Formula & Space group & Case & Theory & Remark & E_vac − E_CBM [eV] & measured \\
\hline
InGaO3 & No. 161 & (11-20) slab, slab thickness = 10.5 Å & HSE06@PBE & - & 5.36 & - \\
Sb2SeTe2 & No. 166 & atomically thin sheet, number of layers: 3 & r2SCAN+rVV10 & doubtful & 4.12 & - \\
rocksalt germanium(II) telluride & - & (100) slab, slab thickness = 17.9 Å & r2SCAN meta-GGA & doubtful: the cells may differ in a second way, such as a distortion that only some of them made, so their differences needn't come from the stated change & 3.83 & GeTe (R3m): electron affinity 4.2 eV (2e+20 carriers per cm³, from Al-Al2O3-GeTe junction, tunnelling) \\
magnesium germanium nitride (MgGeN2) & No. 156 & (11-20) slab, slab thickness = 8.0 Å & DFT (PBEsol) & - & 4.17 & - \\
Pb4SSe2Te & No. 12 & (100) slab, slab thickness = 7.1 Å & DFT (PBEsol) & - & 4.94 & - \\
Cr2Br3Cl3 & - & atomically thin sheet & DFT (PBEsol) & doubtful & 4.63 & - \\
MgZnO2 & No. 12 & (010) slab, slab thickness = 4.5 Å & DFT (PBE) & - & 4.36 & - \\
rutile titanium(IV) oxide & No. 136 & (001) slab, slab thickness = 4.5 Å & HSEsol & - & 3.55 & TiO2 (rutile, P42/mnm): electron affinity 4 eV \\
CdI2-type stannic selenide & - & atomically thin sheet, layer number N = 1 & HSE06@PBE & - & 5.03 & SnSe2 (P-3m1): electron affinity 5.18 eV (n-type) \\
GaAlSb2 & R3m & (11-20) surface, 8.7 Å film & DFT-LDA & - & 4.10 & - \\
tetragonal SiS2 & I-42d & (110) surface, 6.0 Å film & PBE+D3(BJ) & - & 4.48 & - \\
Sb2OTe2 & No. 12 & atomically thin sheet, number of layers: 2 & PBEsol+D3(BJ) & - & 3.99 & - \\